{"formula": "FeRhAl2", "sg": "P4/mmm", "xc": "r2SCAN", "calculated energy band gap [eV]": 0.00}